Simulation summary

When V(Sb)[0] in Sc2SbTe (space group R-3m, #166) (28-atom simulation cell) is calculated with DFT-PBEsol, the density of states within about 0.4 eV of the Fermi energy is 0.584 states/eV per atom. When Ga substituting for Ge (8-fold site) in Y2Pt4InGe3 (space group C222) (1 in 9) is calculated with DFT-PBEsol, the density of states within about 0.4 eV of the Fermi energy is 0.556 states/eV per atom.